Simulation summary

Within PBEsol ΔSCF on r2SCAN+rVV10 geometries, a C atom (bonded to 2 H, N and C) of intact adsorbed HNEtMe on clean (100)-oriented TiN surface (at a coverage of 0.86/nm²) (remark: its lab check passed, but had no case like this; the hole is probably overscreened in this small cell) is found to have a binding energy of the C 1s photoemission line (zero at the Fermi level, calibrated using one measured line) of 287.15 eV.
Within RPBE ΔSCF on r2SCAN+rVV10 geometries, a C atom (bonded to H and 2 C, and to Mo of the surface; C-C 1.48 to 1.50 Å, C-surface Mo 2.15 Å) of intact adsorbed Mo(C6H6)2 on adsorbate-free Mo (110) facet (at a coverage of 0.89/nm²) (remark: its lab check passed, but had no case like this; partly dissociated, with a bond stretched by over 18%) is found to have a binding energy of the C 1s photoemission line (zero at the Fermi level, calibrated using one measured line) of 283.59 eV.
A C atom (bonded to 3 H and N; one of 2 alike) of intact adsorbed SiMe3(NMe2) on clean (101)-oriented anatase-type TiO2 surface (at a coverage of 0.86/nm²) was studied in r2SCAN ΔSCF on r2SCAN+rVV10 geometries (remark: its lab check passed, but had no case like this), where its E_B(C 1s) (adsorbate-free surface E_vac = 0, calibrated to one experimental line) equals 290.57 eV.
A C atom (bonded to 3 H and C; one of 2 alike) of intact adsorbed iPrOH on clean (111)-oriented Cu2O surface (at a coverage of 0.81/nm²) was studied in HSE06 ΔSCF on r2SCAN+rVV10 geometries (remark: its lab check passed, but had no case like this; another termination may be more stable; the surface is metastable, as it has a lower form; includes a rearrangement of the slab), where its E_B(C 1s) (adsorbate-free surface E_vac = 0, calibrated to one experimental line) equals 290.34 eV.
Within PBEsol ΔSCF on r2SCAN+rVV10 geometries, a C atom (bonded to 2 H and C, and to N of the surface) of intact adsorbed C2H4 on bare (0001) face of beta-Si3N4 (at a coverage of 0.67/nm²) (remark: its lab check passed, but had no case like this; the surface is metastable, as it has a lower form) is found to have an E_B(C 1s) (adsorbate-free surface E_vac = 0, calibrated to one experimental line) of 291.43 eV.
A C atom (bonded to 3 H and C; one of 10 alike) of intact adsorbed bis(N,N'-diisopropylacetamidinato)magnesium on α-cristobalite SiO2(101) with 4.9 single silanols per nm² (coverage 0.61 per nm²) was studied in r2SCAN ΔSCF on r2SCAN+rVV10 geometries (remark: its lab check passed, but had no case like this; at best metastable, as a reacted form is lower), where its E_B(C 1s) (adsorbate-free surface E_vac = 0, calibrated to one experimental line) equals 290.04 eV.
A C atom (bonded to H, C and N, and to Ni of the surface) of intact adsorbed pyrrole on clean (010) face of orthorhombic NiSi (Pnma, shortest axis b) (at a coverage of 0.89/nm²) was studied in RPBE ΔSCF on r2SCAN+rVV10 geometries (remark: its lab check passed, but had no case like this; the thin slab distorts; the surface is metastable, as it has a lower form), where its binding energy of the C 1s photoemission line (zero at the Fermi level, calibrated using one measured line) equals 285.42 eV.
A C atom (bonded to H, 2 C and Pt) of intact adsorbed Pt(MeCp)Me3 on bare Co(0001) (coverage 1.19 per nm²) was studied in PBEsol ΔSCF on r2SCAN+rVV10 geometries (remark: its lab check passed, but had no case like this; at best metastable, as a reacted form is lower), where its binding energy of the C 1s photoemission line (zero at the Fermi level, calibrated using one measured line) equals 284.82 eV.